Calculated properties

Calculations on Si–O hydrolysis (cluster: Si(OH)₃-OSiH₃, model for: SiO₂, reagent and solvent: water) (1 further explicit water, in pure water, associative path) with ωB97M-V/SMD//B3LYP-D4 (remark: this method missed its lab check) yield a Gibbs energy barrier at 25 °C (largest rise from the reactants or any minimum reached first) of 112.5 kJ/mol and a log10 of the Eyring rate per bond in s⁻¹ (25 °C, in pure water) of -6.9.

Calculations on the aqueous cleavage of the Si-O bond of Si(OSi(OH)3)(OH)2-OSi(OH)3 (a cluster model of SiO2) by HF2⁻ (3 further explicit waters, etchant at 1 mol/L, associative path) with PBE0-D3(BJ)/SMD//B3LYP-D4 (remark: this method missed its lab check) yield a Gibbs energy barrier at 25 °C (largest rise from the reactants or any minimum reached first) of 49.1 kJ/mol and a log10 of the Eyring rate per bond in s⁻¹ (25 °C, 1 mol/L of etchant) of 4.2.

Calculations on the rupture of the silicon–silicon bond in a SiH(SiH₃)₂-SiH₃ cluster representing silicon by HO₂⁻ in aqueous medium without loss of the oxygen–oxygen bond (3 further explicit waters, etchant at 1 mol/L, associative path) with r2SCAN-D4/SMD//B3LYP-D4 (remark: this method missed its lab check) yield a Gibbs energy barrier at 25 °C (largest rise from the reactants or any minimum reached first) of 76.2 kJ/mol and a log10 of the Eyring rate per bond in s⁻¹ (25 °C, 1 mol/L of etchant) of -0.5.

Calculations on the reaction GeH₃-OH + HF + H₃O⁺ (Ge–O cleavage, aq) (3 further explicit waters, etchant at 1 mol/L, its parts already together, associative path) with r2SCAN-D4/SMD//B3LYP-D4 (remark: this method missed its lab check; rough, as its top isn't a saddle) yield a Gibbs energy barrier at 25 °C (largest rise from the reactants or any minimum reached first) of 15.7 kJ/mol and a log10 of the Eyring rate per bond in s⁻¹ (25 °C, 1 mol/L of preassociated etchant) of 10.0.

Calculations on the aqueous cleavage of the Si-O bond of SiF-O at a corner of the cage Si4O6, whose other corners bear H (a cluster model of SiO2) by F⁻ (3 further explicit waters, etchant at 1 mol/L, associative path) with ωB97M-V/SMD//B3LYP-D4 (remark: this method missed its lab check; rough, as its top isn't a saddle) yield a Gibbs energy barrier at 25 °C (largest rise from the reactants or any minimum reached first) of 42.9 kJ/mol and a log10 of the Eyring rate per bond in s⁻¹ (25 °C, 1 mol/L of etchant) of 5.3.

Calculations on the Si–O bond-breaking reaction of the SiO₂ model cluster Si(OSiH₃)₂(OH)-OSiH₃ with HF and AcOH in water (3 further explicit waters, etchant at 1 mol/L, its parts already together, associative path) with ωB97M-V/SMD//B3LYP-D4 (remark: this method missed its lab check) yield a Gibbs energy barrier at 25 °C (largest rise from the reactants or any minimum reached first) of 50.1 kJ/mol and a log10 of the Eyring rate per bond in s⁻¹ (25 °C, 1 mol/L of preassociated etchant) of 4.0.

Calculations on the breaking of the Si-C bond in a cluster model of SiC or SiCO, Si(OH)₃-CH₂SiH₃, by H2O in the aqueous phase (1 further explicit water, in pure water, an alternative to the lowest path found, dissociative path) with LC-ωPBE-D3(BJ)/SMD//B3LYP-D4 (remark: this method missed its lab check; rough, as a constrained structure stands in for a saddle) yield a Gibbs energy barrier at 25 °C (largest rise from the reactants or any minimum reached first) of 213.7 kJ/mol.

Calculations on F⁻-induced Ge–H bond scission in the SiGe model cluster Ge(SiH₃)F₂–H in water (3 further explicit waters, etchant at 1 mol/L, associative path) with DLPNO-CCSD(T)/CBS//B3LYP-D4 plus ωB97M-V/SMD solvation (remark: this method missed its lab check; ωB97M-V's barriers for Ge and SiGe are far above those from measured etch rates) yield a Gibbs energy barrier at 25 °C (largest rise from the reactants or any minimum reached first) of 171.6 kJ/mol and a log10 of the Eyring rate per bond in s⁻¹ (25 °C, 1 mol/L of etchant) of -17.3.

Calculations on the reaction in which the HF₂⁻ anion in water splits the Si–N bond of SiF-NH at one vertex of a Si₄(NH)₆ cage mimicking silicon nitride (all other vertices bearing H) (3 further explicit waters, etchant at 1 mol/L, an alternative to the lowest path found, associative path) with ωB97M-V/SMD//B3LYP-D4 (remark: this method missed its lab check; ωB97M-V's Si-N barriers are far below those from measured etch rates) yield a Gibbs energy barrier at 25 °C (largest rise from the reactants or any minimum reached first) of 63.8 kJ/mol.

With r2SCAN-D4/SMD//B3LYP-D4, we obtain for the Si-N bond-breaking reaction in wet etching of silicon nitride by aqueous HF plus H₃O⁺ (cluster model SiF₃-NHSi(OH)₃) (3 further explicit waters, etchant at 1 mol/L, its parts already together, associative path) (remark: this method missed its lab check; ωB97M-V's Si-N barriers are far below those from measured etch rates) a Gibbs energy barrier at 25 °C (largest rise from the reactants or any minimum reached first) of 33.7 kJ/mol and a log10 of the Eyring rate per bond in s⁻¹ (25 °C, 1 mol/L of preassociated etchant) of 6.9.

With ωB97M-V/SMD//B3LYP-D4, we obtain for aqueous Si–O scission in a Si(OSiH₃)(OH)₂-OSiH₃ cluster used to model SiO₂ (H2O as the attacking species, H₂PO₄⁻ as the assisting anion) (3 further explicit waters, etchant at 1 mol/L, associative path) (remark: this method missed its lab check) a Gibbs energy barrier at 25 °C (largest rise from the reactants or any minimum reached first) of 61.5 kJ/mol, a log10 of the Eyring rate per bond in s⁻¹ (25 °C, 1 mol/L of etchant) of 2.0 and a log10 of the second-order Eyring rate constant per bond in L mol⁻¹ s⁻¹ (25 °C, dilute limit) of 2.0.

With LC-ωPBE-D3(BJ)/SMD//B3LYP-D4, we obtain for the aqueous cleavage of the B-O bond of B(OH)2-OB(OH)2 (a cluster model of B2O3) by HF (3 further explicit waters, etchant at 1 mol/L, an alternative to the lowest path found, associative path) (remark: this method missed its lab check) a Gibbs energy barrier at 25 °C (largest rise from the reactants or any minimum reached first) of 57.8 kJ/mol.

With ωB97M-V/SMD//B3LYP-D4, we obtain for Ge–Cl bond scission in Ge(OH)₃-Cl by F⁻(aq) (3 further explicit waters, etchant at 1 mol/L, associative path) (remark: this method missed its lab check) a Gibbs energy barrier at 25 °C (largest rise from the reactants or any minimum reached first) of 21.6 kJ/mol, a log10 of the Eyring rate per bond in s⁻¹ (25 °C, 1 mol/L of etchant) of 9.0 and a log10 of the second-order Eyring rate constant per bond in L mol⁻¹ s⁻¹ (25 °C, dilute limit) of 9.0.

Calculations on nucleophilic cleavage of the Si–Br bond in SiH(SiH₃)₂–Br (a cluster model for Si following a halogen etch) by the F⁻ anion in aqueous media (3 further explicit waters, etchant at 1 mol/L, associative path) with ωB97M-V/C-PCM//B3LYP-D4 (remark: this method missed its lab check; rough, as its top isn't a saddle) yield a Gibbs energy barrier at 25 °C (largest rise from the reactants or any minimum reached first) of 38.5 kJ/mol and a log10 of the Eyring rate per bond in s⁻¹ (25 °C, 1 mol/L of etchant) of 6.0.

With ωB97M-V/SMD//B3LYP-D4, we obtain for NH₃-facilitated water attack on cluster-modeled SiGe (GeH₂(SiH₃)-SiH₃) with Ge-Si bond rupture in an aqueous medium (3 further explicit waters, etchant at 1 mol/L, direct path with no adduct) (remark: this method missed its lab check; ωB97M-V's barriers for Ge and SiGe are far above those from measured etch rates) a Gibbs energy barrier at 25 °C (largest rise from the reactants or any minimum reached first) of 154.4 kJ/mol, a log10 of the Eyring rate per bond in s⁻¹ (25 °C, 1 mol/L of etchant) of -14.3 and a log10 of the second-order Eyring rate constant per bond in L mol⁻¹ s⁻¹ (25 °C, dilute limit) of -14.3.

With ωB97M-V/C-PCM//B3LYP-D4, we obtain for Si–Si hydrolysis of SiH(SiH₃)₂-SiH₃ (silicon cluster model, aqueous, H₃PO₄-assisted) (3 further explicit waters, etchant at 1 mol/L, associative path) (remark: this method missed its lab check) a Gibbs energy barrier at 25 °C (largest rise from the reactants or any minimum reached first) of 171.3 kJ/mol and a log10 of the Eyring rate per bond in s⁻¹ (25 °C, 1 mol/L of etchant) of -17.2.